DFT results

Rb2CuAgZn2S4 (space group C2/m) by PET-MAD-S 1.6 (machine-learned potential) -> Hill shear modulus 9.29 GPa, Young's modulus (Voigt–Reuss–Hill average) 24.71 GPa, maximum phonon frequency at Γ (simulation cell) 392.2 cm-1, ΔE<sub>mix</sub> vs. Cmme RbAgZnS<sub>2</sub> and Cmme RbCuZnS<sub>2</sub> -1.545 meV/atom, Poisson's ratio (Voigt–Reuss–Hill average) 0.330, polycrystalline longitudinal sound velocity 2.980 km/s